First-principles data

| formula | symmetry | case | functional | remark | E$_{surf}$ [J/m^2] | lab value |
|---|---|---|---|---|---|---|
| TaFeIr$_2$Al$_2$ (10-10) surface | P-3m1 | - | DFT-r2SCAN | - | 2.27 | - |
| Cs4Na2Li2Cu2Ga2Se5S3 | C2 | (001) surface | DFT-r2SCAN | - | 0.29 | - |
| Zr$_3$Ni (130) surface | Cmcm | no spin | DFT-r2SCAN | - | 1.73 | - |
| KPtVO4 | C2/m | (001) surface | r2SCAN+rVV10 | - | 0.35 | - |
| BaRh2P4 | Fddd | (100) surface | DFT-r2SCAN | - | 0.67 | - |
| Zn$_4$PSe$_2$I (102) surface | I-42m | - | DFT-r2SCAN | - | 0.45 | - |
| Zn2GaS3I | Pnma | (001) surface | r2SCAN+rVV10 | - | 0.20 | - |
| Zr$_3$WRe$_5$ (10-17) surface | R-3 | - | DFT-r2SCAN | - | 3.09 | - |
| BaAl$_2$C$_2$ (01-11) surface | P-3m1 | - | DFT-r2SCAN | - | 0.66 | - |
| CaO (burnt lime) | P6$_3$/mmc | (10-13)-oriented surface | DFT-r2SCAN | - | 1.29 | CaO (Fm-3m): mean surface energy 1.37 J/m² (296 K, surface enthalpy from heat of dissolution of powder, heat of solution calorimetry) |
| Pd$_2$CuAg (110) surface | P4/mmm | - | r2SCAN+rVV10 | - | 1.84 | - |
| Rb$_3$AuSe$_2$ (11-20) surface | R-3c | - | r2SCAN+rVV10 | - | 0.27 | - |
| Pd$_3$Pb$_3$Bi$_4$ (061) surface | Cmcm | - | r2SCAN+rVV10 | - | 0.64 | - |
| Sc$_5$Zr$_2$Ta$_3$Os$_{10}$ (11-2) surface | C2/m | - | DFT-r2SCAN | - | 3.01 | - |
| RbLuO2 | R-3m | (10-17) surface | DFT-r2SCAN | - | 0.66 | - |
| Bi6ThTcO8(NO3)8 | Cm | (010) surface | r2SCAN+rVV10 | perhaps lowered by a distortion | 0.49 | - |
| La$_6$AgSb$_5$ (131) surface | C2/m | - | DFT-r2SCAN | - | 0.56 | - |
| TiNb$_3$S$_6$ (001) surface | Pmma | - | r2SCAN+rVV10 | - | 1.34 | - |
| CsY$_3$Te$_4$ (01-15) surface | R-3m | - | DFT-PBEsol | - | 0.44 | - |
| ZnPdO$_2$ (114) surface | P4$_2$/mmc | - | DFT-r2SCAN | - | 1.29 | - |
| Mo4SiSe8 | F-43m | (511) surface | r2SCAN+rVV10 | - | 0.71 | - |
| CdF$_2$·2H$_2$O (011) surface | C222$_1$ | - | r2SCAN+rVV10 | - | 0.49 | - |
| Ca7Mn16ZnAs16 | P3m1 | (10-11) surface | DFT-r2SCAN | - | 0.59 | - |
| ScAl7O12 | Pc | (010) surface | DFT-r2SCAN | - | 2.98 | - |
| Rb$_2$KBiO$_3$ (111) surface | P2$_1$3 | - | DFT-r2SCAN | may be polar | 0.36 | - |
| hexacelsian (barium aluminum silicate) | P-3 | (0001)-oriented surface, another cut | DFT-r2SCAN | may be polar | 2.13 | - |
| Sc$_2$Sn$_3$Bi (105) surface | I4$_1$/amd | - | DFT-r2SCAN | - | 0.63 | - |
| HfNb3Se2 | C2/m | (201) surface | r2SCAN+rVV10 | - | 0.75 | - |
| ThHfTa$_2$N$_6$ (100) surface | Pmc2$_1$ | - | DFT-r2SCAN | - | 1.43 | - |
| LiMg$_3$Pd$_8$Sn$_4$ (221) surface | Pm-3m | - | DFT-r2SCAN | - | 1.10 | - |
| Cs$_2$As$_3$ (113) surface | Fddd | - | DFT-r2SCAN | - | 0.17 | - |
| Zr5Cu16Zn3 | P-43m | (111) surface | DFT-r2SCAN | - | 1.65 | - |